Computed values

We ran hybrid DFT (HSE06) on C on O's site next to Ti on Zr's site in monoclinic ZrO2 (P21/c) (charge -1, spin 1/2, on the O site with 4 Zr at a mean 2.21 Å, about C1 symmetry, nucleus: Zr with 6 O at 2.04 to 2.32 Å and 1 C at 2.26 Å, 2.26 Å from the atom with the most spin) (remark: hardly checked against measurements for such a metal; this charge is never the stable one; the isotropic part is numerically unsure by about 3 MHz; the isotropic part lacks core polarization) and found that its ⁹¹Zr principal hyperfine coupling constant of smallest magnitude is -18.3 MHz, its A(⁹¹Zr) principal value (middle in magnitude) is -20.8 MHz and its ⁹¹Zr principal hyperfine coupling constant of largest magnitude is -35.7 MHz.

When the fluorine-tungsten pair (FO–WHf) in ordered Hf₀.₅Zr₀.₅O₂ (Pc, monoclinic) (polar orthorhombic phase, Hf and Zr in alternate (001) planes, charge +1, spin 1, on the O site with 2 Hf and 1 Zr at a mean 2.11 Å, about C1 symmetry, nucleus: Zr with 7 O at 2.03 to 2.29 Å, 3.38 Å from the atom with the most spin) is calculated with hybrid DFT (HSE06) (remark: hardly checked against measurements for such a metal; the isotropic part is numerically unsure by about 3 MHz; the isotropic part lacks core polarization), the ⁹¹Zr principal hyperfine coupling constant of smallest magnitude is -6.93 MHz, the A(⁹¹Zr) principal value (middle in magnitude) is -7.59 MHz and the ⁹¹Zr principal hyperfine coupling constant of largest magnitude is -8.53 MHz.